Simulation summary

r2SCAN+rVV10 with HSE06 band edges run on NiB(010) on top of Si2N2O(010) (remark: this method failed a lab check: a barrier's change between two metals on one substrate) finished: n-type barrier height = 4.34 eV, p-type barrier height = 2.31 eV
PBEsol run on B1 CdO finished: density = 8.27 g/cm3, energy above the convex hull of competing phases = -288 meV per atom, total DOS at the Fermi energy = 0.05 per eV per atom; vs experimental value: density 8150 kg/m³ (cubic, 298 K)
r2SCAN+rVV10 run on Ta(110) deposited on ZrO2(−111) (baddeleyite type) finished: interfacial separation = 1.41 angstrom
r2SCAN run on orthorhombic PrNi4Ga (Cmmm) finished: heat of formation = -0.40 eV atom⁻¹